{"compound": "hydroxylated α-cristobalite SiO₂(101) (single silanols, 4.9 OH/nm²)", "system": "band of the Si-O stretch of OH bonded to Hf and Si (mixed with the torsion of OH bonded to Si; 2 modes per cell) at the reacting site before the step Hf-O-H* + SiCl4 → Hf-O-SiCl3* + HCl (earlier: HfCl4 binds at O-H and loses Cl as HCl, then H2O replaces the grafted group's Cl with OH, releasing HCl (three times)), simulation cell of 1.6 nm²", "method": "GGA-PBEsol", "remark": "not checked against measurements", "IR band intensity per simulation cell (electric field along the surface normal) [km/mol]": 55}
{"compound": "bare Ru(0001)", "system": "band of the symmetric Ru-C stretch of CH3 bonded to three Ru (one mode per cell) at the reacting site after the step InMe3 → InMe2* + Me*, 1.0 nm² cell", "method": "GGA-PBEsol", "remark": "not checked against measurements; the product may have lower forms", "IR band intensity per simulation cell (electric field along the surface normal) [km/mol]": 0.0}
{"compound": "β-Si₃N₄(0001) covered with NH₂ (6.0 nm⁻²) and NH (6.0 nm⁻²)", "system": "band of the rock of NH2 bonded to Mo (one mode per cell) at the reacting site after the step N-MoF5* + NH3 → N-MoF4(NH2)* + HF (earlier: MoF6 binds at N-H and loses F as HF; one surface proton had also moved), simulation cell of 1.5 nm²", "method": "GGA-PBEsol", "remark": "not checked against measurements; the product may have lower forms; rough, from few k-points", "integrated IR absorption intensity per cell, summed over both in-plane polarisations [km/mol]": 130}
{"compound": "hydroxylated monoclinic HfO₂(1̄11) slab carrying 2.3 bridging and 2.3 terminal OH groups per square nanometer", "system": "band of the umbrella of CH3 bonded to S (one mode per cell) at the reacting site after the step OH* + MeSO3H → O3SMe* + H2O, simulation cell of 1.3 nm²", "method": "GGA-PBEsol", "remark": "not checked against measurements; the product may have lower forms; rough, from few k-points", "integrated IR absorption intensity per cell, summed over both in-plane polarisations [km/mol]": 13}
{"compound": "Si(100)-(2×1) surface made up of H–Si–Si–NH₂ dimers with all NH₂ groups on one side of the row", "system": "band of the antisymmetric Hf-N stretch of N bonded to two C and Hf (mixed with the rock of CH3 bonded to C; rock of CH3 bonded to N; one mode per cell) at the reacting site after the step N-H* + Hf(NEtMe)4 → N-Hf(NEtMe)3* + HNEtMe, simulation cell of 1.2 nm²", "method": "r²SCAN+rVV10", "remark": "not checked against measurements; the product may have lower forms", "IR band intensity per simulation cell (electric field along the surface normal) [km/mol]": 2.6}
{"compound": "amorphous InGaZnO4 with 6.9 OH per nm²", "system": "band of the skeletal bend at N bonded to two C and Si (mixed with the torsion of CH3 bonded to C; skeletal bend at CH2 bonded to C and N; the lower in wavenumber of 2 such; one mode per cell) at the reacting site before the step O-H* + O-SiH2(NEt2)* → (O)2SiH2* + HNEt2 (earlier: SiH2(NEt2)2 binds at O-H and loses NEt2 as HNEt2), 1.2 nm² cell", "method": "rev-vdW-DF2", "remark": "not checked against measurements; one small patch, and a learned potential made the glass", "IR band intensity per simulation cell (electric field along the surface normal) [km/mol]": 0.3}
{"compound": "OH-terminated α-Al₂O₃(0001) with 15.3 bridging OH nm⁻²", "system": "band of the bend of CH bonded to two C (the 5th highest in wavenumber of 9 such; 2 modes per cell) at the reacting site after the step O-H* + SiPh(OMe)3 → O-SiPh(OMe)2* + MeOH, simulation cell of 1.4 nm²", "method": "GGA-PBEsol", "remark": "not checked against measurements; the product may have lower forms", "IR band intensity per simulation cell (electric field along the surface normal) [km/mol]": 12}
{"compound": "clean Ir(111)", "system": "band of the Hf-Cl stretch of Cl bonded to Hf and Ir (one mode per cell) at the reacting site after the step HfCl4 → HfCl3* + Cl*, simulation cell of 1.0 nm²", "method": "rev-vdW-DF2", "remark": "not checked against measurements; the product may have lower forms", "IR band intensity per simulation cell (electric field along the surface normal) [km/mol]": 0.6}
{"compound": "clean Mo(110)", "system": "band of the symmetric stretch of H bonded to B and Mo (mixed with the antisymmetric Mo-B stretch of B bonded to four Mo; antisymmetric stretch of H bonded to B and Mo; the 3rd highest in wavenumber of 3 such; one mode per cell) at the reacting site after the step BH3 → BH2* + H*, simulation cell of 1.1 nm²", "method": "r²SCAN+rVV10", "remark": "not checked against measurements; the product may have lower forms", "IR band intensity per simulation cell (electric field along the surface normal) [km/mol]": 0.0}